DFT results

Ru(0001) (clean surface), Ru atom (bonded to 10 C) of intact adsorbed Ru(EtCp)2, coverage 0.99 per nm²
functional: r²SCAN on r²SCAN+rVV10 geometries
remark: at best metastable, as a reacted form is lower; a charge-transfer final state, so the main line may lie higher
Bader charge of Ru (with the core hole, counting its charge): 0.34 e
adsorbate's gain of Bader electrons with the core hole (which overstates the charge transfer): 0.80

bare RuAl(110), surface Ru atom (bonded to 6 Al and 4 Ru, and to Cl of the adsorbate; level with the adsorbate-free surface's top heavy atom; one of 2 alike) beside reacted SOCl2 (split into OS (on Al and Ru) and 2 × Cl (on Al and Ru)), coverage 1.00 per nm²
functional: r²SCAN on r²SCAN+rVV10 geometries
remark: other products may be lower
Bader charge of Ru (ground state): -1.59 e
Bader charge of Ru (with the core hole, counting its charge): -1.46 e